Simulation summary

r²SCAN predicts that substitutional Li on the Zn site (Li_Zn) (site 4 of 5) in monoclinic ordered Mg₀.₃₇₅Zn₀.₆₂₅S₀.₆₂₅Se₀.₃₇₅ (No. 6) (sublattice concentration 1/10) has a substitution energy of 0.52 eV.
PBEsol predicts that a neutral vanadium vacancy (Vac_V) in trigonal Hf₃VAl₂C₂ (No. 156) (32 atoms per supercell, pure elements as reference) has a formation energy of 3.93 eV.
PBEsol predicts that a (100) surface slab of Ru₃CoAl₄ (approx. thickness: 8 Å, orientation: {110} (parent cubic basis), substitution: Cu for outermost Al) has a work function of 4.93 eV.
r²SCAN gives a neutral Al vacancy (V_Al) (next to 6 Al, 4 Ir and 4 Ni) in tetragonal Ir₂RhNiAl₄ (No. 99) (calculated in a cell of 32 atoms) a density of states within about 0.4 eV of the Fermi level of 0.256 states/eV per atom.
OFR2 predicts that monoclinic RuCoNi₆Si₈ (No. 6) has a density of states within about 0.4 eV of the Fermi level of 0.298 states/eV per atom.
SCAN+rVV10 predicts that a neutral W vacancy (site 3 of 3) in VW3Se8 (Pmm2) (24-atom cell) (remark: doubtful: the cells may be in different spin or electronic states, so their differences needn't come from the stated change) has a density of states within about 0.4 eV of the Fermi level of 0.496 states/eV per atom.
MACE-MPA-0 (machine-learned potential) gives monoclinic Hf₂TiCrC₄ (No. 12) (remark: without LO-TO splitting) a highest zone-center phonon of 685 cm-1.
LDA gives the (100) orthorhombic La₃Mn₂N₅ surface (No. 71) (3.6-Å-thick slab) (remark: not the ground state) a work function of 1.96 eV.
HSE06 predicts that a neutral Co vacancy (V_Co) (next to 11 Co and 1 Ni) in tetragonal Co₈Ni (No. 139) (Ni-rich case, periodic cell with 27 atoms) (remark: doubtful: it includes the strain energy of another functional's geometry) has a formation energy of 1.26 eV.
HSE12+SOC predicts that tetragonal Li₂TlAsS₄ (No. 121) has an electron effective mass of 0.79 m_e.
r²SCAN predicts that substitutional Bi on the Sb site (Bi_Sb) (site 1 of 2) in tetragonal In₇P₂As₂Sb₃ (No. 119) (sublattice concentration 1/6) has a lattice constant a of 4.422 Å, a lattice constant c of 43.85 Å, a mean distance from the doped site to its 4 nearest neighbours of 2.853 Å and a change in volume per atom of 0.675 %.
r²SCAN predicts that a neutral Hf vacancy (V_Hf) in rhombohedral Hf₂Zr₅C₇ (No. 166) (calculated in a cell of 42 atoms) has a mean outward shift of the defect site's first shell of neighbours of 0.137 Å and a largest shift of a host atom of 0.144 Å.
r²SCAN gives monoclinic Sn₆Se₄S (No. 5) a formation energy of -0.27 eV/atom.
HSE06 predicts that the (10-10) surface of LaRuIn (P-62m) (19.3 Å film) (remark: doubtful: it includes the strain energy of another functional's geometry) has a surface energy of 0.90 J/m2.
PBEsol predicts that a neutral Ca vacancy in CaScAu4Al2 (R-3m) (32-atom cell) has a density of states within about 0.4 eV of the Fermi level of 0.462 states/eV per atom.
r²SCAN gives monoclinic InGaAl₄P₂Sb₄ (No. 8) a formation energy of -0.34 eV/atom.
r²SCAN predicts that the (101̄0) hexagonal ScAg₃Zn₂ surface (No. 194) (11.6-Å-thick slab) has a density of states within about 0.2 eV of the Fermi level of 0.465 states/eV per atom.
MS-B86bl gives a neutral Mo vacancy (V_Mo) in Chevrel-phase NaMo₆Se₈ (calculated in a cell of 30 atoms) a density of states within about 0.4 eV of the Fermi level of 0.478 states/eV per atom.
r²SCAN predicts that a neutral O vacancy (V_O) (next to 2 Ta) in orthorhombic Pb₂FeTaO₆ (No. 38) (calculated in a cell of 30 atoms) (remark: not the ground state) has a mean outward shift of the defect site's first shell of neighbours of 0.194 Å and a largest shift of a host atom of 0.707 Å.
PBEsol predicts that the (110) surface of Cs3IrH6 (Fm-3m) (9.5 Å film) has a surface energy of 0.32 J/m2.
optB88-vdW+U gives orthorhombic Ag₃PSe₄ (No. 31) a calculated widest gap near the Fermi level of 0.389 eV and a calculated gap between filled and empty levels of 0.389 eV.
vdW-DF gives substitutional Pt on the Si site (Pt_Si) in FeB-type TiSi (No. 62) (sublattice concentration 1/16) a density of states within about 0.4 eV of the Fermi level of 0.532 states/eV per atom.
PBEsol gives the (100) tetragonal Ir₂CuO₆ surface (No. 136) (4.5-Å-thick slab) a surface energy of 1.61 J/m2.
HSE12s gives a (100) film of V2MnPd8 (about 13 Å thick (on the ordered crystal's own axes), with Ag for the outermost Pd) a calculated band gap of 0.00 eV.